First-principles data

formula & space group & case & theory & remark & result \\
\hline
Si(100)-(2×1), with one H on each dimer atom & - & etch step (*Si)2(*SiH)Si• + BCl3(g) → (*Si)2(*SiH)SiCl + BCl2(g) (the dangling bond taking Cl from BCl3), 1.18 nm² cell & r²SCAN+rVV10 & not checked against measurements & adsorption energy before reaction (negative if bound) -0.53 eV; reaction energy (from the separated reactants to the separated products) 0.77 eV; reaction energy (from the separated reactants to the adsorbed products, before desorption) 0.55 eV; desorption energy of the gaseous product 0.22 eV \\
BAs (F-43m) with Cd on 3.12% of the B sites (1.1×10²¹ cm⁻³) & - & periodic array of neutral dopants, at the undoped r2SCAN lattice, no spin-orbit coupling & TASK on r²SCAN geometries & not checked against measurements; the mass is rough, as the band is strongly mixed & band velocity relative to the undoped band's (corrected for the array's band folding, at the Fermi surface) 0.89 \\
Si vacancy near the SiO$_2$/relaxed Si$_{0.75}$Ge$_{0.25}$(001) interface & - & z = 3.8 Å into Si$_{0.75}$Ge$_{0.25}$, with z = 0 at interface 1, site surrounded by 1 Ge and 3 Si nearest neighbours & TASK & one site in one model; one charge is only metastable; includes a wider rearrangement of the stack; the carrier is trapped on other atoms nearby; its rebonding leaves an atom further out short of a bond; the defect moves or rebonds away from this site; the same calculation in HSE06 missed its lab check & transition level above valence band of Si0.75Ge0.25 (0/-2) 1.00 eV \\
amorphous indium gallium oxide (1:5 In:Ga) with one O replaced by N & - & on a threefold-coordinated O site with Ga neighbors at 1.84, 1.91 and 1.95 Å in the pristine host & HSE06 (relaxed in HSE06) & a learned potential made the glass; not checked against measurements, and a related check on crystals missed; one site in one model & effective correlation energy U 0.04 eV \\
α-quartz SiO$_2$ & #154 & S$_{O}$-Zr$_{Si}$ pair, overall spin moment 0 μB when the defect charge is 0, 1 μB when it is -1 & HISS & this method missed its lab check & transition level above valence band (0/-1) 7.76 eV; transition level below conduction band (0/-1) 1.21 eV \\
the aqueous cleavage of the Al-P bond of AlCl2(H2O)-PH2 (a cluster model of AlP) by H3PO4 & - & 3 further explicit waters, etchant at 1 mol/L, a path on which the metal first binds the new group & ωB97M-V/C-PCM//B3LYP-D4 & this method missed its lab check; includes the metal's uptake of water; the metal may hold too few waters & Gibbs energy of the product complex relative to the separated reactants (25 °C) -130.8 kJ/mol \\
wurtzite Al0.75Sc0.25N with O on 6.25% of the anion sites and compensating vacancies on 2.08% of the cation sites & - & (0001) film at +1% biaxial strain, one quasi-random Al35Sc12N45O3 cell, uniform polarization reversal through the layered hexagonal structure & r²SCAN+rVV10 & - & spontaneous polarization (half the charge switched along c) 107.0 μC/cm²; mean travel of the anions relative to the cations 1.024 Å; effective charge of an anion over its travel -2.96 e \\
low-density non-crystalline InGaZnO$_4$ (mass density 5.24 g/cm³) & - & O vacancy with one H 2.5 Å away (charge 0; as H on metal; the missing O was bonded to 1 Ga and 2 Zn; the metals nearest to the vacant site are Ga at 1.7 Å, Zn at 1.8 Å, Zn at 2.2 Å, Ga at 3.5 Å and Zn at 3.6 Å) & LAK on r²SCAN geometries & not checked against measurements; a learned potential made the glass; this form is never the stable one in HSE06 & standard deviation of the whole ESR pattern from In, Ga and H hyperfine splittings 41.3 mT; standard deviation of the whole ESR pattern from In, Ga and H hyperfine splittings (without the nucleus that adds most) 5.7 mT; participation ratio of the spin (as a share of a cell of about 170 atoms) 0.047 \\
ligand-exchange pathway from TiH$_2$Br$_2$ + SiH$_4$ to TiH$_3$Br + SiH$_3$Br in the gas phase & - & - & collision-limit rate theory on CCSD(T)//ωB97X-D3(BJ) & not checked against measurements; no saddle was found, and the real rate may be far lower; the pair may lose H2 instead & log10 of an upper bound on the rate constant in cm³ molecule⁻¹ s⁻¹ (100 °C, high-pressure limit) -27.9; log10 of an upper bound on the rate constant in cm³ molecule⁻¹ s⁻¹ (200 °C, high-pressure limit) -23.8; log10 of an upper bound on the rate constant in cm³ molecule⁻¹ s⁻¹ (300 °C, high-pressure limit) -21.1; log10 of an upper bound on the rate constant in cm³ molecule⁻¹ s⁻¹ (400 °C, high-pressure limit) -19.2 \\
ligand-exchange pathway from Al(C$_2$H$_5$)$_2$F + Zn(C$_2$H$_5$)$_2$ to Al(C$_2$H$_5$)$_3$ + Zn(C$_2$H$_5$)F in the gas phase & - & - & PBE0-D3(BJ)//ωB97X-D3(BJ) & not checked against measurements & reaction enthalpy at 298 K 83.9 kJ/mol \\
surface reaction Al(CH$_3$)$_3$(ads) → Al(CH$_3$)$_2$(ads) + CH$_3$(ads) on Mo(321) at an initial CH$_3$ coverage of 7.2 nm⁻² & - & A = 1.11 nm² & harmonic transition-state theory on RPBE//rev-vdW-DF2 & the saddle has no imaginary mode on a rigid slab; the layer rearranges into a higher form than its reference, and a lower one may exist; the search may have missed a lower arrangement of the layer; may be too fast, as any rise to the separated fragments isn't counted & log10 of the reaction probability per collision from the gas (300 °C, if the layer doesn't block it) -27.1 \\
Ta(CH$_3$)$_3$Cl(ads) → Ta(CH$_3$)$_2$Cl(ads) + CH$_3$(ads) on the Al-terminated (110) surface of Al$_3$Ta at a C$_2$H$_5$ precoverage of 2.9 nm⁻² & - & A = 1.4 nm² & harmonic transition-state theory on r²SCAN+rVV10//rev-vdW-DF2 & the same calculation in rev-vdW-DF2 missed its lab check on clean surfaces' barriers; the saddle has no imaginary mode on a rigid slab & log10 of the forward rate constant in s⁻¹ (200 °C) 2.8; log10 of the forward rate constant in s⁻¹ (300 °C) 4.7; log10 of the forward rate constant in s⁻¹ (400 °C) 6.1; log10 of the backward rate constant in s⁻¹ (300 °C, per site at unit coverages) 4.1 \\
a Wulff-shaped particle of α-PbO2-type (Pbcn) GeO2 & - & with water at a chemical potential of -1.5 eV from a free molecule's energy at 0 K, from bulk and surface energies alone & r²SCAN+rVV10 & this method missed its lab check; rough under about 2 nm & equivalent sphere diameter below which it is more stable than the rutile (P42/mnm) phase (at that phase's density) 0.60 nm \\
HfSiO$_4$ & #141 & N$_{O}$-V$_{O}$ pair, charge +2, Cs symmetry, local vibrational mode: the only one, mainly a stretch of Si-N, in a phonon gap & RPBE at r²SCAN's lattice & its lab check passed, but had no case like this & harmonic wavenumber 825 cm-1 \\
GaSb & F-43m & B on Ga's site at the Ga core of the 90° Shockley partial, Burgers vector 1/6⟨112⟩, line along ⟨110⟩, glide plane (111), core structure: glide set, with the double-period reconstruction, one defect per 17.3 Å of line & dielectric-dependent r²SCAN hybrid on r²SCAN geometries & the same calculation in r2SCAN missed its lab check in Si; an electronic state is unsure & binding energy to the dislocation (positive if they attract, charge 0) 0.45 eV \\
Cl-covered Co(0001) at a coverage of 19.0 Cl atoms/nm², starting from the clean surface & - & removal of one surface atom as Co(g), cell area 0.63 nm² & r²SCAN+rVV10 & not checked against measurements; a lower structure may exist; a rebuilt layer, which a real surface needn't reach; an upper bound; may include the layer's own relaxation & removal energy (at the easiest site found, with any ligands taken from the surface) 5.55 eV \\
the reaction MoO2Cl2* → MoO2Cl* + Cl* on Si-terminated Mo3Si(110) precovered with 14.8 H per nm² & - & 1.35 nm² cell & optB88-vdW//rev-vdW-DF2 & the same calculation in rev-vdW-DF2 missed its lab check on clean surfaces' barriers; the layer rearranges into a higher form than its reference, and a lower one may exist & energy of the transition state relative to the gas-phase reactant -1.75 eV; energy of the transition state less that on the clean surface, both relative to the gas 0.89 eV \\
bare NiAl(110) & - & ordered monolayer of the phosphonic acid C6H7O3P (R-PO(OH)2 → RPO3* + H2, R = phenyl), 4.33 molecules per nm², 2 per cell & BEEF-vdW on rev-vdW-DF2 geometries & not checked against measurements & reaction energy per molecule (from the uncoated surface and the gas, negative if favourable) -2.15 eV; work function of the uncoated surface 4.89 eV \\
intermediate in the aqueous oxidation of the Si-H bond of Si(SiH3)2F-H (a cluster model of silicon) by peracetic acid with HF & - & 3 further explicit waters, etchant at 1 mol/L, its parts already together, multistep oxidation; at this point: adduct & B3LYP-D4/C-PCM & - & Si-H distance (bond to the leaving group) 1.488 Å; Si-O distance (new bond) 2.002 Å; angle between the new bond and the bond to the leaving group 79 degrees \\
W & #223 & Zn impurity & DFT-r2SCAN & this method missed its lab check & equilibrium activation energy of diffusion as an interstitial, from its most stable site 6.09 eV \\
gaseous TaF5(NCMe) & - & name: (acetonitrile)pentafluorotantalum & G0W0@ωB97X-D3(BJ)//ωB97X-D3(BJ) & not checked against measurements & binding energy of occupied level 7 (counted from the highest, with levels of like energy grouped) 16.3 eV; binding energy of occupied level 8 (counted from the highest, with levels of like energy grouped) 16.8 eV; binding energy of occupied level 9 (counted from the highest, with levels of like energy grouped) 17.6 eV; binding energy of occupied level 10 (counted from the highest, with levels of like energy grouped) 17.6 eV; binding energy of occupied level 11 (counted from the highest, with levels of like energy grouped) 19.2 eV; binding energy of occupied level 12 (counted from the highest, with levels of like energy grouped) 26.6 eV \\
monoclinic HfO$_2$ & #14 & In$_{Hf}$-Ta$_{Hf}$ pair, charge state -1, total spin 1/2, approximate point group C1 & r²SCAN on HSE06 geometries & - & net spin on all the Hf atoms 0.10 electrons; net spin on all the In atoms 0.01 electrons; net spin on all the O atoms 0.25 electrons; net spin on all the Ta atoms 0.65 electrons \\
Ga-Zn-O in the amorphous phase (Ga:Zn at. ratio 1:1) & - & O atom (bonded to 3 Ga; 2.75 Å from the defect) at interstitial H (charge -1; as a hydroxyl; nearest metals Zn at 2.5 Å, Ga at 2.6 Å, Ga at 2.6 Å, Zn at 2.7 Å and Zn at 2.9 Å) & DFT-r2SCAN & such values missed their lab check; a learned potential made the glass; metals trap two of the electrons & quadrupole coupling C_Q of ¹⁷O 5.78 MHz; field-gradient asymmetry η 0.18 \\
zinc blende GaAs & #216 & Ta$_{i}$ defect, charge +1, spin 1, about C3v symmetry, nucleus: As with 4 Ga at 2.45 to 2.59 Å and 1 Ta at 2.89 Å, 2.89 Å from the atom with the most spin, mean of 3 alike & DFT-HSE06 & the isotropic part lacks core polarization; in a test radical the isotropic part was over 25% off the all-electron value & principal ⁷⁵As hyperfine value (smallest in size) -0.37 MHz; principal ⁷⁵As hyperfine value (middle in size) -18.5 MHz; principal ⁷⁵As hyperfine value (largest in size) -27.7 MHz \\